orthorhombic intermetallic Ag3Cu (Pmm2, #25)
functional: DFT (LDA)
formation energy per atom: 0.09 eV/atom

tetragonal NaAlHfO4 (sodium aluminum hafnium oxide) (I-4, #82)
functional: MACE-MPA-0 (machine-learned potential)
B0: 43 GPa